formula	symmetry	case	method	remark	result
AuF6Li	R-3	-	GGA-PBEsol	-	lowest optical-branch frequency at the BZ center (negative for an imaginary mode) 106.3 cm⁻¹
AuCs2F4	I4/mmm	-	SevenNet-l3i5 (machine-learned potential)	-	lowest optical-branch frequency at the BZ center (negative for an imaginary mode) 40.09 cm⁻¹
Cu4HN	P-43m	-	SevenNet-l3i5 (machine-learned potential)	-	lowest optical-branch frequency at the BZ center (negative for an imaginary mode) 20.08 cm⁻¹
MoW	Cmmm	-	EAM (force field)	-	lowest optical-branch frequency at the BZ center (negative for an imaginary mode) 150.4 cm⁻¹
Al3PNSb	Imm2	-	MACE-MPA-0 (machine-learned potential)	doubtful: it relaxed to a cell whose proportions differ from the given one's by over 8%	lowest optical-branch frequency at the BZ center (negative for an imaginary mode) 76.07 cm⁻¹
BiLi2NbO6	R-3	-	SevenNet-0 (machine-learned potential)	-	lowest optical-branch frequency at the BZ center (negative for an imaginary mode) 79.57 cm⁻¹
MgHgS2	R3m	-1.6% uniaxial strain along [11-20]	DFT-LDA	-	lowest optical-branch frequency at the BZ center (negative for an imaginary mode) 42.09 cm⁻¹
BInNP	P3m1	at p = 8 GPa	PET-OMat-S (machine-learned potential)	-	lowest optical-branch frequency at the BZ center (negative for an imaginary mode) 120.3 cm⁻¹
IrS2	P-3m1	-	PBE+D3(BJ)	-	lowest optical-branch frequency at the BZ center (negative for an imaginary mode) 217.4 cm⁻¹
PbSe2Ta	P-6m2	[11-20] axis strained by -3%, remaining dimensions unchanged	GGA-PBEsol	-	lowest optical-branch frequency at the BZ center (negative for an imaginary mode) 18.89 cm⁻¹
AlCoRuTa	P4mm	-	r²SCAN	-	lowest optical-branch frequency at the BZ center (negative for an imaginary mode) 144.0 cm⁻¹
YScN2	P4/mmm	-	DFT-LDA	-	lowest optical-branch frequency at the BZ center (negative for an imaginary mode) -153.2 cm⁻¹
GaInK2Se4	I-42m	-	GGA-PBEsol	-	lowest optical-branch frequency at the BZ center (negative for an imaginary mode) 70.81 cm⁻¹
As3PZn6	R-3m	-	PET-MAD-S 1.6 (machine-learned potential)	-	lowest optical-branch frequency at the BZ center (negative for an imaginary mode) -47.43 cm⁻¹
Al2SSe	-	freestanding sheet, lattice parameters set to Ga2SeS values	GGA-PBEsol	-	lowest optical-branch frequency at the BZ center (negative for an imaginary mode) 69.32 cm⁻¹
C6PbSi5	Cm	-	PET-OMAD-S+D3(BJ) (machine-learned potential)	-	lowest optical-branch frequency at the BZ center (negative for an imaginary mode) 99.29 cm⁻¹
Cd2Ge2I3N3	R3	-	SevenNet-0 (machine-learned potential)	-	lowest optical-branch frequency at the BZ center (negative for an imaginary mode) -43.62 cm⁻¹
CdI2-type Te2Ti	-	-	rev-vdW-DF2	-	lowest optical-branch frequency at the BZ center (negative for an imaginary mode) 98.94 cm⁻¹
CN2Nb2Ta	P3m1	-	MACE-MPA-0 (machine-learned potential)	-	lowest optical-branch frequency at the BZ center (negative for an imaginary mode) 111.8 cm⁻¹
orthorhombic S2Si	-	-	PBE+D3(BJ)	-	lowest optical-branch frequency at the BZ center (negative for an imaginary mode) 83.70 cm⁻¹; average ε_∞ 4.275; n_∞ (orientational average) 2.067
CdHg4S4Te	R3m	-	MACE-MPA-0 (machine-learned potential)	-	lowest optical-branch frequency at the BZ center (negative for an imaginary mode) 17.69 cm⁻¹
Al3GaN4	Pm-3m	-	SCAN	doubtful	lowest optical-branch frequency at the BZ center (negative for an imaginary mode) 246.6 cm⁻¹
delta-WN	P-6m2	-0.8% uniaxial strain along [1-100]	GGA-PBE	-	lowest optical-branch frequency at the BZ center (negative for an imaginary mode) 454.4 cm⁻¹
CoNi2Ru	Cmmm	-	MACE-MPA-0 (machine-learned potential)	-	lowest optical-branch frequency at the BZ center (negative for an imaginary mode) 100.5 cm⁻¹